{"compound": "LaMgPd4In2", "space_group": "R-3m, rhombohedral", "method": "r²SCAN", "stiffness coefficient c11 [GPa]": 152, "stiffness coefficient c12 [GPa]": 89.0, "stiffness coefficient c13 [GPa]": 75.9, "stiffness coefficient c33 [GPa]": 103, "stiffness coefficient c44 [GPa]": 22.2, "stiffness coefficient c14 [GPa]": -6.8}
{"compound": "Ba2Ag2Al", "space_group": "C2/c", "method": "r²SCAN", "EFG tensor eigenvalue Vzz for Ba [×10²¹ V/m²]": 6.09, "EFG asymmetry parameter η at the Ba site": 1, "magnitude of the Ba quadrupole coupling constant [MHz]": 34.8, "highest nuclear quadrupole resonance frequency of barium [MHz]": 20.1, "EFG tensor eigenvalue Vzz for Ag [×10²¹ V/m²]": 13.5, "EFG asymmetry parameter η at the Ag site": 0.41}
{"compound": "LaPd2Sn2", "space_group": "C2/m", "system": "119Sn Mössbauer spectrum", "method": "r²SCAN", "δIS (Sn, rel. to CaSnO3 or SnO2) [mm/s]": 1.76, "quadrupole splitting ΔEQ of Sn [mm/s]": -1.05, "EFG tensor eigenvalue Vzz for Sn [×10²¹ V/m²]": 12.6, "EFG asymmetry parameter η at the Sn site": 0.14}
{"compound": "Ca2GeS4", "space_group": "Pnma, orthorhombic", "method": "r2SCAN+rVV10", "stiffness coefficient c44 [GPa]": 23.4, "stiffness coefficient c55 [GPa]": 22.8, "stiffness coefficient c66 [GPa]": 17.2}
{"compound": "La2CoGaBi", "space_group": "P4/mmm, tetragonal", "method": "r2SCAN+rVV10", "N(EF) with SOC [per eV per atom]": 0.44}
{"compound": "Cu2Mn(AsO4)2", "space_group": "P-1, triclinic", "method": "r2SCAN+U shifted to the HSE06 gap", "lowest photon energy with direct absorption coefficient α_dir ≥ 1 μm⁻¹ [eV]": 2.76, "computed excess of the optical onset over the energy gap [eV]": 0.00, "lowest photon energy with direct absorption coefficient α_dir ≥ 10 μm⁻¹ [eV]": 2.80, "linear absorption coefficient (direct transitions, 589 nm) [per μm]": 0.00, "η_max of an ideal 0.5 μm thick solar cell (direct transitions only) [%]": 7.5}
{"compound": "MgGa5", "space_group": "Cmmm, orthorhombic", "method": "r²SCAN", "gallium 4s density of states at the Fermi energy per eV per gallium atom": 0.12, "gallium 4p density of states at the Fermi energy per eV per gallium atom": 0.27}
{"compound": "Ti4CrBi2", "space_group": "I4/mcm, tetragonal", "method": "r²SCAN", "maximum ρλ over the transport axes [×10⁻¹⁶ Ω m²]": 115, "spin polarisation of the current [%]": 5}